{"compound": "Al₂YLaO₆", "space_group": "R32, No. 155", "system": "Cd-on-Al substitution, site fraction 1/8", "method": "PBE", "net spin moment of the cell [μB]": 1, "largest spin moment on one atom [μB]": 0.107}